a 6-atom Sn cluster on Mo(110), with half a layer of O in threefold hollows (2×1), unreacted with the surface by r2SCAN+rVV10 (remark: this method missed its lab check; a larger cell may hold a lower, longer shape; rests on an intact structure that is metastable against reacting with the surface) -> relative energy of the upright or heaped isomer with respect to the flat-lying isomer 0.56 eV
a 4-atom In cluster on hydroxylated monoclinic HfO2(-111), with 2.3 terminal OH and 2.3 bridging OH per nm², unreacted with the surface by r2SCAN+rVV10 (remark: this method missed its lab check) -> relative energy of the upright or heaped isomer with respect to the flat-lying isomer -0.02 eV
cluster of 2 manganese atoms on a silanized, (101)-oriented α-cristobalite SiO2 substrate with 2.4 trimethylsilyloxy and 2.4 OH groups per square nanometre, prior to any reaction with the substrate by GGA-PBEsol (remark: the same calculation in r2SCAN+rVV10 missed its lab check; may include a change of the surface itself; an atom lies within the surface; rests on an intact structure that is metastable against reacting with the surface) -> relative energy of the upright or heaped isomer with respect to the flat-lying isomer -0.09 eV
Mg_n cluster (n = 2) adsorbed on a 1T-phase PtSe2 monolayer, prior to any reaction with the substrate by GGA-PBEsol (remark: the same calculation in r2SCAN+rVV10 missed its lab check) -> relative energy of the upright or heaped isomer with respect to the flat-lying isomer 0.54 eV